formula	space group	theory	remark	alloy formation enthalpy from the Fm-3m parent compounds ZrAu2Al and ZrPd2Al [meV atom⁻¹]
Al3 Au5 Pd1 Zr3	Imm2, No. 44	HSE03	doubtful: the cell and its end members may not have kept one structure	-14.94
ZrPdAuAl	Imm2	HSE03	doubtful: the cell and its end members may not have kept one structure	-10.03